Computed values

When Ir4W4PO19 in Cm is calculated with LAK, the density of states within about 0.4 eV of the Fermi energy is 0.286 states/eV per atom. We ran r²SCAN+D3(BJ)+SOC on Al substituting for Ga in YAu2Ga2 in I4/mmm (1 in 10) and found that its density of states within about 0.4 eV of the Fermi energy is 0.444 states/eV per atom. We ran vdW-DF-C09 on Au substituting for Ni (13-fold site) in Fe3Co4Pt3Ni2 in Pm (1 in 6) and found that its density of states within about 0.4 eV of the Fermi energy is 1.045 states/eV per atom, its spin polarization near the Fermi level is -54.94 %, its net spin magnetization integrated over the cell is 52.66 μ_B and its largest on-site spin moment is 2.791 μ_B. We ran DFT-r2SCAN on Mg<sub>3</sub>Y<sub>4</sub>Ir in P4/mmm, tetragonal and found that its density of states within about 0.4 eV of the Fermi energy is 0.756 states/eV per atom.